Calculated properties

rhombohedral Ga2Hf5Ge3 (space group R-3m) by MACE-MPA-0 (machine-learned potential) -> lowest optical phonon at the zone centre (negative if imaginary) 47.33 cm⁻¹
HfTi2VO8 (space group C222) by PET-OMat-S (machine-learned potential) -> lowest optical phonon at the zone centre (negative if imaginary) -266.9 cm⁻¹
monoclinic C4H8N2OS (space group P2_1/c) by rVV10 -> lowest optical phonon at the zone centre (negative if imaginary) 32.03 cm⁻¹
tetragonal AlGa2As3 (space group I-4m2), +2.4% biaxial strain in the (001) plane by DFT (PBEsol) -> lowest optical phonon at the zone centre (negative if imaginary) 75.08 cm⁻¹
tetragonal HfSrSe3 (space group I4/mcm) by DFT (PBEsol) -> lowest optical phonon at the zone centre (negative if imaginary) -44.35 cm⁻¹
orthorhombic AuPd2V (space group Cmcm) by SevenNet-0 (machine-learned potential) (remark: not the ground state) -> lowest optical phonon at the zone centre (negative if imaginary) 48.21 cm⁻¹
orthorhombic GaIn3P4 (space group Amm2) by PET-OMat-S (machine-learned potential) -> lowest optical phonon at the zone centre (negative if imaginary) 50.27 cm⁻¹
orthorhombic CuIrWNb (space group Pmm2) by DFT (PBEsol) -> lowest optical phonon at the zone centre (negative if imaginary) 87.49 cm⁻¹